gaseous BBr2(SH), name: dibromo(sulfanyl)borane | ωB97M-V without VV10//ωB97X-D3(BJ) | dipole moment 1.16 D
gaseous [Zn(nPr)2]2 | PBE0-D3(BJ) | dipole moment 0.34 D | energy of the highest occupied molecular orbital -6.56 eV | computed E_gap (HOMO-LUMO) 5.98 eV | zero-point vibrational energy 978.3 kJ mol⁻¹ | standard molar entropy at 298 K 667 J/(mol K) | strongest infrared absorption peak, harmonic wavenumber 3096 1/cm
gaseous SnMe2Cl2 | PBE0-D3(BJ) | dipole moment 3.83 D | energy of the highest occupied molecular orbital -8.33 eV | computed E_gap (HOMO-LUMO) 7.32 eV | zero-point vibrational energy 196.0 kJ mol⁻¹ | standard molar entropy at 298 K 399 J/(mol K) | strongest infrared absorption peak, harmonic wavenumber 364 1/cm
isolated neutral Cl–Ar diatomic system, lowest state identified, negative values mean the argon end is negative | scalar-relativistic r2SCAN | net electric dipole at a pair distance of 0.15 Å -0.20 D | net electric dipole at a pair distance of 0.2 Å 0.14 D | net electric dipole at a pair distance of 0.25 Å 2.51 D | net electric dipole at a pair distance of 0.3 Å 0.48 D | net electric dipole at a pair distance of 0.35 Å -1.25 D | net electric dipole at a pair distance of 0.4 Å -1.33 D
isolated neutral Tc–Ru diatomic system, lowest state identified, negative values mean the ruthenium end is negative | scalar-relativistic r2SCAN | net electric dipole at a pair distance of 1.3 Å -0.45 D | net electric dipole at a pair distance of 1.4 Å -0.55 D | net electric dipole at a pair distance of 1.5 Å -0.49 D | net electric dipole at a pair distance of 1.6 Å -0.42 D | net electric dipole at a pair distance of 1.8 Å -0.32 D | net electric dipole at a pair distance of 2 Å -0.04 D
isolated neutral Al–Nb diatomic system, lowest state identified, negative values mean the niobium end is negative | scalar-relativistic r2SCAN | net electric dipole at a pair distance of 1.1 Å 2.12 D | net electric dipole at a pair distance of 1.2 Å 2.34 D | net electric dipole at a pair distance of 1.3 Å 2.62 D | net electric dipole at a pair distance of 1.4 Å 3.35 D | net electric dipole at a pair distance of 1.5 Å 3.28 D | net electric dipole at a pair distance of 1.6 Å 3.09 D
gaseous HfH3(SH), name: trihydrido(sulfanyl)hafnium | ωB97M-V without VV10//ωB97X-D3(BJ) | dipole moment 0.62 D
gaseous In(C5H15N2Si)3 (C5H15N2Si has SMILES CN(C)[N-][Si](C)(C)C), from the crystal with space group P-1, 4 formula units per primitive cell | rev-vdW-DF2 | dipole moment 2.24 D | average In-N bond distance 2.134 Å
gaseous WO2F2 | PBE0-D3(BJ) | electric dipole moment 1.71 D | HOMO level -9.81 eV | computed ΔE_HOMO-LUMO 7.23 eV | ZPE 29.1 kJ mol⁻¹ | standard molar entropy at 298 K 321 J/(mol K)
gaseous Ti(NMe2)3(OiPr) | PBE0-D3(BJ) | dipole moment 0.48 D | energy of the highest occupied molecular orbital -5.86 eV | computed E_gap (HOMO-LUMO) 5.51 eV | zero-point vibrational energy 899.6 kJ mol⁻¹ | standard molar entropy at 298 K 639 J/(mol K) | strongest infrared absorption peak, harmonic wavenumber 2967 1/cm
gaseous ZnEt(SiMe3), name: ethyl(trimethylsilyl)zinc | ωB97M-V without VV10//ωB97X-D3(BJ) | dipole moment 0.36 D
gaseous Ir(cyclo[C(CH2)CHCHCHCH])(chd), chd: 1,3-cyclohexadiene | ωB97X-D3(BJ) | dipole moment 0.52 D
gaseous RuF3(NH2), name: amidotrifluororuthenium | ωB97M-V without VV10//ωB97X-D3(BJ) (remark: a ground state's spin is unsure) | dipole moment 4.61 D
gaseous Sr(dmp)2, dmp: 3-dimethylaminopropyl | PBE0-D3(BJ) | dipole moment 5.37 D | energy of the highest occupied molecular orbital -4.12 eV | computed E_gap (HOMO-LUMO) 3.23 eV | zero-point vibrational energy 864.3 kJ mol⁻¹ | standard molar entropy at 298 K 577 J/(mol K) | strongest infrared absorption peak, harmonic wavenumber 2956 1/cm
gaseous SiMe3Cl | PBE0-D3(BJ) | dipole moment 2.26 D | energy of the highest occupied molecular orbital -8.34 eV | computed E_gap (HOMO-LUMO) 8.03 eV | zero-point vibrational energy 295.1 kJ mol⁻¹ | standard molar entropy at 298 K 362 J/(mol K) | strongest infrared absorption peak, harmonic wavenumber 866 1/cm
isolated neutral Tc–Cd diatomic system, lowest state identified, negative values mean the cadmium end is negative | scalar-relativistic r2SCAN | net electric dipole at a pair distance of 0.35 Å -0.66 D | net electric dipole at a pair distance of 0.4 Å -1.11 D | net electric dipole at a pair distance of 0.45 Å -2.03 D | net electric dipole at a pair distance of 0.5 Å -2.92 D | net electric dipole at a pair distance of 0.6 Å -4.22 D | net electric dipole at a pair distance of 0.7 Å -4.08 D